Calculated properties

Crystal & System & Method & Shortest bond from adsorbate Rh to surface Rh [Å] & Rh-F bond length within the adsorbate [Å] \\
\hline
RhF adsorbed on I-precovered Rh(111) with 4.0 I atoms per nm² & A = 1.01 nm² & rev-vdW-DF2 & 2.48 & 1.93 \\